{"compound": "In2AlNAs2", "space_group": "P3m1", "method": "hybrid DFT (HSE06)", "lowest q = 0 optical phonon frequency ν_opt (minus sign if imaginary) [cm-1]": 40.94}
{"compound": "intermetallic Ni2AuGa", "space_group": "Fm-3m, no. 225", "method": "DFT (r2SCAN)", "lowest q = 0 optical phonon frequency ν_opt (minus sign if imaginary) [cm-1]": 148.1}
{"compound": "Cd6S2Te3Se", "space_group": "P1", "system": "on the lattice of Hg6S2Te3Se", "method": "DFT-PBEsol", "lowest q = 0 optical phonon frequency ν_opt (minus sign if imaginary) [cm-1]": 33.82}
{"compound": "sodium manganese hydride (Na3MnH6)", "space_group": "R-3, no. 148", "system": "(11-20) in-plane biaxial strain of -1.2%", "method": "DFT (r2SCAN)", "lowest q = 0 optical phonon frequency ν_opt (minus sign if imaginary) [cm-1]": 114.6}
{"compound": "ordered Cd0.25Zn0.75O", "space_group": "P-4m2, no. 115", "system": "+1% [001] uniaxial strain", "method": "hybrid DFT (HSE06)", "lowest q = 0 optical phonon frequency ν_opt (minus sign if imaginary) [cm-1]": 71.67}
{"compound": "intermetallic WRuCo2", "space_group": "P4/mmm, no. 123", "method": "DFT-PBEsol", "lowest q = 0 optical phonon frequency ν_opt (minus sign if imaginary) [cm-1]": 130.4}
{"compound": "cubic ZrPt3", "system": "(001) in-plane biaxial strain of -1.5%", "method": "DFT (r2SCAN)", "lowest q = 0 optical phonon frequency ν_opt (minus sign if imaginary) [cm-1]": 107.8}
{"compound": "ThCr2Si2-type BaRh2As2", "space_group": "I4/mmm, no. 139", "method": "hybrid DFT (HSE06)", "lowest q = 0 optical phonon frequency ν_opt (minus sign if imaginary) [cm-1]": 83.21}
{"compound": "GeSi6C", "space_group": "R3m, no. 160", "system": "at 10 GPa", "method": "DFT (r2SCAN)", "lowest q = 0 optical phonon frequency ν_opt (minus sign if imaginary) [cm-1]": 82.17}
{"compound": "tantalum niobium ruthenium nitride (Ta2NbRuN4)", "space_group": "Pmm2, no. 25", "method": "PET-OMat-S (machine-learned potential)", "lowest q = 0 optical phonon frequency ν_opt (minus sign if imaginary) [cm-1]": -188.8}
{"compound": "bismuth disulfide", "space_group": "C2/m, no. 12", "method": "HSE06+D3(BJ)", "lowest q = 0 optical phonon frequency ν_opt (minus sign if imaginary) [cm-1]": 34.06}
{"compound": "Ga3N2As", "space_group": "P3m1, no. 156", "system": "(10-10) in-plane biaxial strain of +2%", "method": "DFT-PBEsol", "lowest q = 0 optical phonon frequency ν_opt (minus sign if imaginary) [cm-1]": 31.27}
{"compound": "aluminium tetraoxycarbide", "space_group": "I-4, no. 82", "method": "DFT-PBEsol", "lowest q = 0 optical phonon frequency ν_opt (minus sign if imaginary) [cm-1]": 256.5, "average ε_∞": 3.622, "long-wavelength refractive index n_∞ averaged over polarisation directions": 1.903, "double refraction (n_e − n_o)": 0.035, "experimental value": "Al4CO4 (orthorhombic): refractive index = 1.985 (at 589 nm, least principal value)"}
{"compound": "GaAl3PBi3", "space_group": "Cm, no. 8", "method": "PET-OMat-S (machine-learned potential)", "lowest q = 0 optical phonon frequency ν_opt (minus sign if imaginary) [cm-1]": 31.69}
{"compound": "intermetallic ZrRhBi", "space_group": "F-43m, no. 216", "method": "PET-OMat-S+D3(BJ) (machine-learned potential)", "lowest q = 0 optical phonon frequency ν_opt (minus sign if imaginary) [cm-1]": 164.6, "κ_l,avg (300 K) [W/m·K]": 13.04, "κ_l,avg (300 K, no isotope scattering) [W/m·K]": 13.19}
{"compound": "Ca2CuO2F2", "space_group": "I4/mmm, no. 139", "method": "vdW-DF2", "lowest q = 0 optical phonon frequency ν_opt (minus sign if imaginary) [cm-1]": -123.3}